First-principles data

Ag2NiGeO4 (Pc)
functional: r2SCAN
net magnetic moment μ: 0.25 μB/atom

La2NiSiO6 (P-1)
functional: PW91
remark: doubtful: it includes the strain energy of another functional's geometry
ΔHf: -2.76 eV atom⁻¹

B2 YRh (Pm-3m)
functional: PET-OMat-S (machine-learned potential)
Hill shear modulus: 43.59 GPa
polycrystalline Young's modulus (Hill): 115.1 GPa
second-order elastic constant C11: 189.6 GPa
second-order elastic constant C12: 65.03 GPa
second-order elastic constant C44: 34.22 GPa
Hill-averaged Poisson ratio: 0.320

TaSbBr, 2D sheet, constrained to the TaAsBr lattice
functional: PBE
DOS near EF (about ±0.2 eV): 1.283 states/eV per atom